DFT results

According to optB88-vdW, Zr2SnPtS8 [P3m1] (remark: doubtful: it includes the strain energy of another functional's geometry) has a formation energy of -1.15 eV atom⁻¹.
At the DFT-HSE06 level, cubic BaCd4La [F-43m] shows an electronic density of states near the Fermi level (within about 0.2 eV) of 0.611 states/eV per atom.
According to MS-PBEl, V [Im-3m] has an electronic density of states near the Fermi level (within about 0.4 eV) of 1.675 states/eV per atom.
At the GFN1-xTB (tight binding) level, trigonal In6As5N [P31m] shows a V/N of 25.5 Å³/atom.
According to DFT-PBEsol, Pd4Al3In5 [P-43m] has an electronic density of states near the Fermi level (within about 0.4 eV) of 0.394 states/eV per atom, an ω_max(Γ) of the simulation cell of 229.2 cm-1 and a ΔE_mix vs. Fm-3m PdAl2 and Fm-3m PdIn2 of 51.31 meV/atom.
According to r2SCAN-L, Zn2CdGe3As6 [C2] (remark: doubtful: it includes the strain energy of another functional's geometry) has a formation energy of -0.13 eV atom⁻¹.
At the SG4 level, tetragonal Zr2InMg [P4/mmm] shows a V/N of 21.6 Å³/atom.
According to AM05, trigonal Ti3CuAl2 [P3m1] has a V/N of 15.6 Å³/atom.
At the DFT-HSE06 level, tetragonal YSc3Zn4 [P4/mmm] shows a calculated VBM–CBM gap of 0.00 eV.
At the DFT-PBEsol level, orthorhombic WRuCoPt [Pmmm] shows a frequency of the lowest Γ-point optical mode (negative values denote imaginary frequencies) of 67.13 cm-1.
At the DFT-PBEsol level, orthorhombic Cs2TiSe3 [Cmcm] (+2% equibiaxial strain in (010)) (remark: without LO-TO splitting) shows an ω_max(Γ) of 354 cm-1.
At the DFT-PBEsol level, tetragonal ScAu4 [I4/m] (+2.4% uniaxial deformation along [110]) shows a V/N of 17.3 Å³/atom.